Q: What does r²SCAN+rVV10 give for a V$_{Te}^{0}$ center in InAsTe$_3$ (space group P2$_1$/m)?
A: The vacancy-induced change in total magnetic moment is 0.00 μB.

Task: estimate the r2SCAN result for Hf9Si8N16 (space group C2/m) (no spin).
Answer: average volume per atom 12 Å³ per atom

Q: What does r²SCAN+rVV10 give for SrTe (space group P63/mmc)?
A: The crystal density is 3.91 g/cm3 and the energy of cohesion is 4.06 eV/atom.
As measured, SrTe (Fm-3m) has a cohesive energy of 660 kJ/mol (heats of formation). As measured, SrTe (rock-salt, Fm-3m) has a density of 4.83 g/cm³.

Task: estimate the r²SCAN+U result for Ca$_2$Ti$_5$O$_9$ (space group P-1).
Answer: average volume per atom 11 Å³ per atom

Task: estimate the r2SCAN result for La7Sb6 (space group R3) (no spin).
Answer: calculated band-gap energy 0.0 eV

Task: estimate the r²SCAN+rVV10 result for the (010) RbErZnSe$_3$ surface (space group Cmcm) (remark: 4f levels left out).
Answer: ionization potential 3.3 eV

Q: What does r²SCAN+rVV10 give for Nd$_3$Cu$_3$Sb$_4$ (space group R3m) (remark: 4f moments left out)?
A: The total magnetic moment per atom is 0.0 μB/atom.

Q: What does HSE06 give for Na3Cu9P4S16 (space group P-4m2)?
A: The total magnetic moment per atom is 0.0 μB/atom.

Q: What does r²SCAN+rVV10 give for Be3(SH)2Se2 (space group Fdd2)?
A: The total magnetic moment per atom is 0.0 μB/atom.

Q: What does derived from HSE06, and from the study of doping limits (r²SCAN+rVV10, against HSE06's band edges) give for Li$_3$GaGeSe$_5$ (space group Cc)?
A: The separation of the n-type and p-type Fermi-level pinning energies is 0.94 eV.

Q: What does r2SCAN give for V$_3$Re$_4$N$_6$ (space group P-6m2)?
A: The E$_f$ is -0.6 eV/atom.

Task: estimate the the study of a defect (r²SCAN, against HSE06's band edges, with one trapped carrier's self-interaction removed) result for B on Si's site in Y3Si6N11 (space group P4bm).
Answer: impurity formation energy for a Fermi level at the center of the band gap 1.23 eV